First-principles data

SnPSe (Pnna), -3% biaxial strain in the (001) plane / HSE06 hybrid DFT / calculated band-gap energy 2.2 eV
tetragonal PtCo₂V₃ (#123) / HSE06 hybrid DFT / calculated band-gap energy 0.0 eV